1. ordered Ta0.5Nb0.5PtPd4 (C2/m, no. 12), uniaxially strained by +4.5% along [100], zero transverse strain: vdW-DF-cx average DOS within approximately ±0.4 eV of the Fermi level 0.646 states/eV per atom
2. Ni4Bi3PTe4 (P3m1): revTPSS average DOS within approximately ±0.4 eV of the Fermi level 0.455 states/eV per atom